Computed values

When Mg2Pt5AsP (space group P4mm) is calculated with HSE06 (remark: doubtful: it includes the strain energy of another functional's geometry), the heat of formation is -0.73 eV per atom. When a nanosheet of S₄SnW (space group #8) (1 layer thick) is calculated with rVV10, the heat of formation is -0.32 eV per atom. We ran PBEsol on ordered Ga₀.₅Al₀.₅Cl₂ (space group #14) and found that its heat of formation is -1.31 eV per atom. When ordered HfTe₁.₂₅S₀.₇₅ (space group #8) is calculated with TM (remark: doubtful: it includes the strain energy of another functional's geometry), the heat of formation is -1.14 eV per atom.